DFT results

VAl4O7 (Cmcm), Ta substituting for V, 1 in 4 by mBEEF (remark: doubtful: it includes the strain energy of another functional's geometry) -> energy of substitution 4.37 eV
CoSb2-type rhodium diphosphide by GW (G0W0@r2SCAN) -> onset energy of strong light absorption (abs. coeff. 10/μm) 1.734 eV, power reflection coefficient at 589 nm 44.95 %, index of refraction n for 589 nm light 4.865, absorption index k at 589 nm 0.978, index of refraction n for 193 nm light 1.847, absorption index k at 193 nm 2.493
intermetallic La3In2Ga2 (010) surface (C2/m), film thickness 10.4 Å by BEEF-vdW (remark: doubtful: it includes the strain energy of another functional's geometry) -> surface energy 0.92 J m-2
CoAl2TeO8 (Cmmm), neutral oxygen vacancy (V_O) (next to 2 Al and 1 Te), 24-atom supercell by HSE06 hybrid DFT -> calculated largest gap near EF 2.112 eV, calculated electronic gap between occupied and empty levels 2.112 eV, net spin magnetization integrated over the cell 4 μ_B, max. atomic spin moment ms 1.767 μ_B